Computed values

Calculations on a surface Ir atom (bonded to O and 9 Ir, and to W of the adsorbate; 1.1 Å below the adsorbate-free surface's top heavy atom; one of 2 alike) beside reacted W(CO)6 (split into C4O4W (on Ir and O) and 2 × CO (on Ir)) on 0.25 ML O(fcc)/Ir(111)-(2×2) (areal coverage of 0.98 per square nanometer) with RPBE ΔSCF on r2SCAN+rVV10 geometries (remark: its lab check passed, but had no case like this; other products may be lower) yield a core-level Ir 4f7/2 binding energy (from the Fermi level, calibrated to one measured line) of 60.72 eV and a core-level Ir 4f7/2 binding-energy shift (relative to the substrate's own line) of -0.09 eV.